First-principles data

RbZn₂SbTe (space group I4mm) / HSE06 hybrid DFT / magnetic moment: 0.00 μB/atom
LiHf₂Rh₃ (space group P3̄m1) / DFT (PBEsol) / volume: 15.4 Å³/atom